Simulation summary

compound, symmetry, method, result
RbKTeF6, No. 143, DFT (r2SCAN), in-plane (ab) electron effective mass 5.7 m0; m_e*[001] 1.6 m0
TmMoO4Cl, No. 12, DFT (r2SCAN), electron effective mass at 23° from the a axis 1.2 m0; electron effective mass along the b axis 1.5 m0; electron effective mass at 23° from the normal to the ab plane 2.2 m0
InSn4As5, No. 160, r2SCAN+rVV10, in-plane (ab) electron effective mass 0.11 m0; m_e*[001] 0.22 m0
C14H10CdN12S2, No. 14, r2SCAN+rVV10, electron effective mass along the b axis 6.9 m0; effective mass of electrons at an angle of 2° to the crystallographic c axis 23 m0
Cs2BaCu2Cl6, No. 12, r2SCAN+rVV10, electron effective mass along the b axis 0.45 m0; effective electron mass at 7° to the a* axis 0.46 m0; effective mass of electrons at an angle of 7° to the crystallographic c axis 0.54 m0
bridgmanite (MgSiO3), No. 62, DFT (r2SCAN), electron effective mass along the a axis 0.45 m0; electron effective mass along the b axis 0.45 m0; m_e*[001] 0.47 m0
Na2O2, No. 189, DFT (r2SCAN), in-plane (ab) electron effective mass 1.3 m0; m_e*[001] 0.40 m0
MoMn2P12, No. 15, DFT (r2SCAN), electron effective mass along the b axis 0.51 m0; effective electron mass at 6° to the a* axis 0.71 m0; effective mass of electrons at an angle of 6° to the crystallographic c axis 2.9 m0